Calculated properties

We ran DFT (r2SCAN) on Sc2Ti3Ni4CuSn4Sb (space group Imm2) and found that its shear modulus is 71 GPa and its Young's modulus is 179 GPa.
When antiperovskite SnBa3O is calculated with r2SCAN+rVV10, the shear modulus is 29 GPa and the Young's modulus is 71 GPa.